Calculated properties

Within WC, Rb4Li2BiSb (Amm2) (remark: doubtful: it includes the strain energy of another functional's geometry) is found to have an alloy formation enthalpy from the Cmcm parent compounds Rb₂LiBi and Rb₂LiSb of 0.303 meV per atom.